Computed values

compound, symmetry, system, method, remark, isotropic hyperfine coupling constant of ¹⁷⁷Hf [MHz], dipolar ¹⁷⁷Hf hyperfine coupling constant T (A∥ = a_iso + 2T) [MHz]
ordered Hf₀.₅Zr₀.₅O₂, "Pc, monoclinic", "C-Sr pair (CO–SrHf), polar orthorhombic phase, Hf and Zr in alternate (001) planes, charge -1, spin 1/2, on the O site with 2 Hf and 1 Zr at a mean 2.11 Å, about C1 symmetry, nucleus: Hf with 7 O at 1.99 to 2.60 Å and 1 C at 2.17 Å, 2.17 Å from the atom with the most spin", PBEsol on HSE06 geometries, the isotropic part lacks core polarization, 9.76, 3.48
monoclinic hafnium oxide, -, "Lu-Lu pair (LuHf–LuHf), charge -1, spin 1/2, about C1 symmetry, nucleus: Hf with 7 O at 2.05 to 2.21 Å, 2.1 Å from the atom with the most spin", r2SCAN on HSE06 geometries, this charge is never the stable one; the isotropic part lacks core polarization, -20.1, -0.66
zircon-type hafnium silicate, -, "N-Si pair (NO–SiHf), charge -2, spin 1/2, about C1 symmetry, nucleus: Hf with 7 O at 2.12 to 2.29 Å and 1 N at 2.15 Å, 3.05 Å from the atom with the most spin", DD-PBE0 on HSE06 geometries, the isotropic part lacks core polarization, 7.81, -0.24